Simulation summary

| Compound | Symmetry | Theory | Result |
|---|---|---|---|
| Al2Mg2S5 | P-3m1 | r2SCAN and r2SCAN+rVV10 | high-frequency relative permittivity 4.58; lattice contribution to the permittivity ε_latt 4.03; index of refraction (n) 2.14; n_max − n_min 0.038; sub-gap reflectivity R 0.132; electronic polarizability volume 23.2 Å³ per formula unit |
| InFe2CuSe4 | I-42m | HSE06 | high-frequency relative permittivity 7.38; index of refraction (n) 2.72; n_max − n_min 0.138; sub-gap reflectivity R 0.213; electronic polarizability volume 30.5 Å³ per formula unit |
| CdGdCsSe3 | Cmcm | HSE06 | high-frequency relative permittivity 5.01; index of refraction (n) 2.24; n_max − n_min 0.306; sub-gap reflectivity R 0.146; electronic polarizability volume 25.7 Å³ per formula unit |
| VAg3SeS3 | R3m | HSE06 | high-frequency relative permittivity 5.04; index of refraction (n) 2.24; n_max − n_min 0.036; sub-gap reflectivity R 0.147; electronic polarizability volume 28.9 Å³ per formula unit |